Task: estimate the DFT-PBE result for a neutral K-site vacancy in potassium copper niobium oxide KCuNb2O6 (R32, no. 155) (40-atom cell).
Answer: average displacement of first-nearest-neighbor atoms away from the defect site -0.089 Å and maximum host-atom displacement Δr_max 0.186 Å

Task: estimate the DFT-r2SCAN result for a neutral Ge-on-Pd antisite in Heusler LiPd2Ge (Fm-3m) (32-atom cell).
Answer: average displacement of first-nearest-neighbor atoms away from the defect site 0.014 Å and maximum host-atom displacement Δr_max 0.051 Å

Task: estimate the rev-vdW-DF2 result for a neutral Te-site vacancy in 2H-MoTe2 (24-atom cell).
Answer: average displacement of first-nearest-neighbor atoms away from the defect site -0.084 Å and maximum host-atom displacement Δr_max 0.104 Å

Task: estimate the DFT-PBEsol result for a neutral Cd-site vacancy (site 3 of 6) in Cd3SSe2 (P3m1, no. 156) (36-atom cell).
Answer: average displacement of first-nearest-neighbor atoms away from the defect site -0.022 Å and maximum host-atom displacement Δr_max 0.133 Å

Q: What does rVV10 give for a neutral Te vacancy (next to 6 Ge) in ScGe2SbTe5 (P3m1) (36-atom cell)?
A: The average displacement of first-nearest-neighbor atoms away from the defect site is -0.080 Å and the maximum host-atom displacement Δr_max is 0.199 Å.

Task: estimate the DFT-PBE result for a neutral S-site vacancy in GaLiSSe (P3m1, no. 156) (36-atom cell).
Answer: average displacement of first-nearest-neighbor atoms away from the defect site 0.326 Å and maximum host-atom displacement Δr_max 0.370 Å

Task: estimate the DFT-PBE result for a neutral W-site vacancy in tungsten molybdenum silicide W2MoSi6 (Fmmm, no. 69) (27-atom cell).
Answer: average displacement of first-nearest-neighbor atoms away from the defect site -0.028 Å and maximum host-atom displacement Δr_max 0.043 Å

Q: What does DFT (LDA) give for a neutral Zn-site vacancy in magnesium zinc oxide MgZnO2 (P-4m2, no. 115) (32-atom cell)?
A: The average displacement of first-nearest-neighbor atoms away from the defect site is 0.234 Å and the maximum host-atom displacement Δr_max is 0.238 Å.

Q: What does DFT-r2SCAN give for a neutral Al-on-P antisite (next to 3 Ga and 1 P) in gallium aluminum phosphide GaAlP2 (R3m, no. 160) (28-atom cell)?
A: The average displacement of first-nearest-neighbor atoms away from the defect site is 0.144 Å and the maximum host-atom displacement Δr_max is 0.160 Å.

Q: What does DFT-PBEsol give for a neutral Mg-on-Zn antisite in magnesium zinc selenide Mg3ZnSe4 (R-3m, no. 166) (32-atom cell)?
A: The average displacement of first-nearest-neighbor atoms away from the defect site is 0.044 Å and the maximum host-atom displacement Δr_max is 0.045 Å.

Q: What does DFT-PBEsol give for a neutral W-site vacancy in sodium tungsten oxide Na2WO4 (Fd-3m, no. 227) (56-atom cell)?
A: The average displacement of first-nearest-neighbor atoms away from the defect site is -0.501 Å and the maximum host-atom displacement Δr_max is 0.501 Å.

Task: estimate the DFT-PBEsol result for a neutral C-on-Si antisite (site 4 of 6) in Si2GeC (P1, no. 1) (36-atom cell) (remark: doubtful: the result may have an error that comes from the set-up or the analysis).
Answer: average displacement of first-nearest-neighbor atoms away from the defect site -0.348 Å

Task: estimate the DFT-PBEsol result for a neutral O-site vacancy (next to 2 Mo) in molybdenum oxide MoO3 (Pnna, no. 52) (32-atom cell).
Answer: average displacement of first-nearest-neighbor atoms away from the defect site 0.087 Å and maximum host-atom displacement Δr_max 0.249 Å

Task: estimate the DFT-PBEsol result for a neutral Si vacancy in TiSi2O6 (C222) (36-atom cell).
Answer: average displacement of first-nearest-neighbor atoms away from the defect site -0.297 Å and maximum host-atom displacement Δr_max 1.210 Å

Task: estimate the DFT-PBEsol result for a neutral N vacancy (next to 4 Ti and 2 Zr) in ZrTiN2 (Pmmn) (32-atom cell).
Answer: average displacement of first-nearest-neighbor atoms away from the defect site 0.100 Å and maximum host-atom displacement Δr_max 0.143 Å

Task: estimate the DFT (LDA) result for a neutral Si-site vacancy in A15 Mo3Si (Pm-3n, no. 223) (32-atom cell).
Answer: average displacement of first-nearest-neighbor atoms away from the defect site -0.029 Å and maximum host-atom displacement Δr_max 0.029 Å

Q: What does DFT-PBE give for a neutral Nb-on-Co antisite in C15 Co2Nb (24-atom cell)?
A: The average displacement of first-nearest-neighbor atoms away from the defect site is 0.035 Å and the maximum host-atom displacement Δr_max is 0.115 Å.

Q: What does DFT-PBEsol give for a neutral Si vacancy in Ge5Si (P3m1) (24-atom cell)?
A: The average displacement of first-nearest-neighbor atoms away from the defect site is -0.507 Å and the maximum host-atom displacement Δr_max is 1.633 Å.

Task: estimate the DFT-PBE result for a neutral Sb-site vacancy in indium antimonide InSb (P3m1, no. 156) (36-atom cell).
Answer: average displacement of first-nearest-neighbor atoms away from the defect site -0.059 Å and maximum host-atom displacement Δr_max 0.675 Å

Task: estimate the DFT-r2SCAN result for a neutral O-site vacancy (site 4 of 4) in magnesium zinc oxide Mg4Zn3O7 (C2/m, no. 12) (56-atom cell).
Answer: average displacement of first-nearest-neighbor atoms away from the defect site -0.057 Å and maximum host-atom displacement Δr_max 0.438 Å

Q: What does DFT-PBE give for a neutral Sb-on-As antisite (site 2 of 2) in Ga2AsSb (Pmm2, no. 25) (24-atom cell)?
A: The average displacement of first-nearest-neighbor atoms away from the defect site is 0.122 Å and the maximum host-atom displacement Δr_max is 0.133 Å.

Q: What does PBE+D3(BJ) give for a neutral Nb-on-W antisite (site 2 of 2) in NbW2MoS8 (P3m1) (36-atom cell)?
A: The average displacement of first-nearest-neighbor atoms away from the defect site is 0.032 Å and the maximum host-atom displacement Δr_max is 0.036 Å.

Q: What does DFT-PBEsol give for a neutral Ag vacancy in AuAgZn2 (Fm-3m) (32-atom cell)?
A: The average displacement of first-nearest-neighbor atoms away from the defect site is -0.137 Å and the maximum host-atom displacement Δr_max is 0.137 Å.

Task: estimate the DFT-PBE result for a neutral Zn-site vacancy in ZnCd3SSe3 (R3m, no. 160) (32-atom cell).
Answer: average displacement of first-nearest-neighbor atoms away from the defect site -0.045 Å and maximum host-atom displacement Δr_max 0.108 Å

Task: estimate the DFT-PBEsol result for a neutral Si-site vacancy (site 2 of 4) in titanium tantalum silicide TiTaSi4 (Amm2, no. 38) (30-atom cell).
Answer: average displacement of first-nearest-neighbor atoms away from the defect site -0.060 Å and maximum host-atom displacement Δr_max 0.272 Å

Q: What does DFT-PBEsol give for a neutral Ti-on-Zr antisite in zirconium titanium silicide ZrTiSi4 (F222, no. 22) (36-atom cell)?
A: The average displacement of first-nearest-neighbor atoms away from the defect site is -0.058 Å and the maximum host-atom displacement Δr_max is 0.071 Å.

Q: What does DFT-r2SCAN give for a neutral As-site vacancy (site 2 of 5) in In6PAs5 (Cm, no. 8) (36-atom cell)?
A: The average displacement of first-nearest-neighbor atoms away from the defect site is -0.289 Å and the maximum host-atom displacement Δr_max is 0.682 Å.

Task: estimate the DFT-PBEsol result for a neutral Zn-on-Hg antisite in Zn3HgSe2Te2 (Pmm2, no. 25) (32-atom cell).
Answer: average displacement of first-nearest-neighbor atoms away from the defect site -0.158 Å and maximum host-atom displacement Δr_max 0.165 Å

Task: estimate the DFT-PBEsol result for a neutral Si-site vacancy (next to 3 Ge and 1 Sn) in SnGeSi (P3m1, no. 156) (24-atom cell).
Answer: average displacement of first-nearest-neighbor atoms away from the defect site -0.347 Å and maximum host-atom displacement Δr_max 0.985 Å

Q: What does DFT-r2SCAN give for a neutral Ta-on-Hf antisite (next to 4 Hf and 10 Si) in hafnium tantalum silicide Hf3TaSi8 (C222, no. 21) (24-atom cell)?
A: The average displacement of first-nearest-neighbor atoms away from the defect site is -0.016 Å and the maximum host-atom displacement Δr_max is 0.035 Å.

Task: estimate the DFT-r2SCAN result for a neutral Cd-on-Mg antisite (site 1 of 3) in Cd3Mg3SeTe5 (P3m1, no. 156) (36-atom cell).
Answer: average displacement of first-nearest-neighbor atoms away from the defect site 0.043 Å and maximum host-atom displacement Δr_max 0.057 Å

Q: What does PBE+D3(BJ) give for a neutral Mo-site vacancy in molybdenum vanadium sulfide MoVS4 (P-6m2, no. 187) (24-atom cell)?
A: The average displacement of first-nearest-neighbor atoms away from the defect site is -0.004 Å and the maximum host-atom displacement Δr_max is 0.036 Å.